Simulation summary

Within r²SCAN, a (10-1)-oriented Al₃La₂Pd₄ surface (C2/m, monoclinic) (remark: perhaps lowered by a distortion) is found to have a surface energy γ of 0.8 J/m^2.
Within r²SCAN, a (011)-oriented NSiZr₃ surface (Cmcm, orthorhombic) is found to have a surface energy γ of 2.1 J/m^2.
a (01-11)-oriented Be₂Pt₃ surface (P-3m1, trigonal) was studied in r²SCAN, where its surface energy γ equals 2.0 J/m^2.
a (60-1)-oriented Ge₄Lu₄Ni₂Pb surface (C2/m, monoclinic) (spin-paired calculation) was studied in r²SCAN, where its surface energy γ equals 1.1 J/m^2.
a (100)-oriented Cd₂Mg₂SeTe₃ surface (P-4m2, tetragonal) was studied in r²SCAN+rVV10, where its surface energy γ equals 0.4 J/m^2.
Within r²SCAN, a (01-11)-oriented Ag₃Ge₄KLa₁₂S₂₈ surface (P3, trigonal) (remark: perhaps lowered by a distortion) is found to have a surface energy γ of 0.6 J/m^2.
Within r²SCAN, a (10-11)-oriented GaMnV₆ surface (R-3m, rhombohedral) is found to have a surface energy γ of 2.5 J/m^2.
The (110) surface of Ca3EuO4 (P4/mmm) was studied in r²SCAN+rVV10, where its surface energy γ equals 0.8 J/m^2.